Calculated properties

Task: estimate the LDA on r²SCAN+rVV10 geometries result for an interstitial proton bonded to nitrogen at a (11-20)-oriented 180° domain wall of wurtzite AlN (armchair IDB with a defect of charge +1 per 107 Å² of wall, coherent flat-wall migration) (remark: not checked against measurements).
Answer: domain-wall propagation barrier in the absence of the defect, at equal wall area 1.946 eV

Q: What does transition-state theory with Eckart tunneling on CCSD(T)//ωB97X-D3(BJ) give for gas-phase abstraction from SiH3N(CH3)2 by CH3 to form SiH2N(CH3)2 and CH4 (remark: this method's rates of abstraction were about tenfold off measurements)?
A: The log10 k at 100 °C (high-pressure limit, k in cm³ molecule⁻¹ s⁻¹) is -17.2, the log10 k at 200 °C (high-pressure limit, k in cm³ molecule⁻¹ s⁻¹) is -16.3, the log10 k at 300 °C (high-pressure limit, k in cm³ molecule⁻¹ s⁻¹) is -15.6 and the log10 k at 400 °C (high-pressure limit, k in cm³ molecule⁻¹ s⁻¹) is -15.0.

Q: What does HSE06 (partly with r²SCAN force constants) + T-matrix and Boltzmann transport give for a vanadium dopant on a Si site in beta-Si3N4 (space group #176) (q = -1, S = 2/2, n_def = 1×10²⁰ cm⁻³, without phonon–carrier scattering, orientational average) (remark: the same calculation in r2SCAN missed its lab check on dopants that give free carriers; leaves out scattering by the defect's spin or reorientation; this method makes the pure crystal's conductivity far too high)?
A: The phonon thermal conductivity at 300 K with the defect's mass mismatch but unchanged force constants is 161 W m-1 K-1.

Task: estimate the HSE06 on r²SCAN+rVV10 geometries result for HfO2 in the polar orthorhombic Pca2_1 structure doped with Sn at 6.25% of cation sites and containing uncompensated O vacancies at 3.12% of O sites (fully relaxed, one Hf30Sn2O62 SQS, uniform switching through the tetragonal P4_2/nmc structure) (remark: not checked against measurements; the tetragonal structure is distorted).
Answer: ferroelectric switching barrier 72.7 meV per formula unit

Q: What does r²SCAN+rVV10 give for the reaction [C4H10O2Si]H* + RuO4 → [C4H10O2Si]ORuO2(OH)* at a full inhibitor layer of butyltrihydroxysilane (bound by Si(nBu)(OH)3 + H* → SiC4H11O2* + H2O; 2.8 per nm²), less one molecule per cell, on non-crystalline SiO2 with 4.1 surface OH groups per square nanometer (cell footprint 1.45 nm²) (remark: not checked against measurements; one patch of a glass that a learned potential made; the slab has a lower form)?
A: The reaction energy from the separated reactants to the adsorbed products is -1.53 eV.

Q: What does harmonic transition-state theory on RPBE//rev-vdW-DF2 give for Mo(NH)(CO)* dissociation to Mo(CO)* + NH* on β-Mo2N(001) (Mo/N termination)?
A: The lg(k_fwd/s⁻¹) at 200 °C is 4.1, the lg(k_fwd/s⁻¹) at 300 °C is 5.8, the lg(k_fwd/s⁻¹) at 400 °C is 7.0 and the log10 of the reverse rate constant in s⁻¹ at 300 °C, per site at unit coverages is 9.1.

Task: estimate the HISS result for a Nb dopant on a Si site in zinc-blende SiGe (space group #216) (ordered alloy, total magnetic moment 0 μB for q = +1 and 1 μB for q = 0) (remark: one vibration describes it poorly; one charge would lose its carrier to a band; such barriers missed their lab check, and real ones can be far lower).
Answer: classical barrier to hole trapping by the defect in charge state 0, from configuration-coordinate curves 0.22 eV

Task: estimate the HSE06-D3(BJ)//r²SCAN+rVV10 result for the reaction Sc* + 3 F* + 3 HBr(g) → Sc vacancy + ScBr3(g) + 3 HF(g) at a top Sc atom (originally bonded to 5 F) on ScF3(100) slab at its fivefold-coordinated site (simulation cell with a 1.62 nm² cross-section parallel to the surface) (remark: r2SCAN+rVV10 missed its lab check on which materials etch; the vacancy's form may be peculiar to r2SCAN+rVV10).
Answer: energy of the overall reaction per atom removed 5.92 eV

Task: estimate the HSE06 on r²SCAN geometries result for an In atom (bonded to 5 O; 2.97 Å from the defect) at interstitial H (charge -1; as a hydroxyl; nearest metals Zn at 2.5 Å, In at 2.7 Å, Ga at 2.8 Å, In at 2.8 Å and In at 3.0 Å) in amorphous indium gallium zinc oxide with an atomic ratio of In:Ga:Zn = 1:3:2 (remark: such values missed their lab check, which had only other elements; a learned potential made the glass; metals trap two of the electrons, and in HSE06 such forms are almost never as stable as charge +1; includes a lasting rearrangement of the glass).
Answer: C_Q(¹¹⁵In) 266 MHz

Task: estimate the LDA result for B-substituted wurtzite GaN (8.33% cation-site substitution) (zero stress, single Ga44B4N48 SQS, monodomain state) (remark: not checked against measurements).
Answer: piezoelectric stress coefficient e33 0.69 C/m2, piezoelectric stress coefficient e31 -0.43 C/m2, piezoelectric stress coefficient e15 -0.29 C/m2 and e31,f -0.60 C/m2

Q: What does r2SCAN give for a Sc substitutional in C (space group #227) (net charge -1 e)?
A: The direction-independent on-site spring constant k of scandium is 32.3 eV/Å².

Task: estimate the RPBE on rescaled r²SCAN geometries result for an unsupported (100) film with a thickness of 1.79 nm, made of NiSi2 (space group #225) (13 atomic layers, Si-terminated on both sides, T = 300 K, transport along [011]) (remark: not checked against measurements).
Answer: Sharvin conductance per unit width 16.1 G₀/nm, ballistic conductance per unit area 0.682 ×10¹⁵ S/m², conductance per unit cross section relative to bulk in the ballistic limit 1.14 and CRTA conductivity divided by the bulk value at identical τ 1.11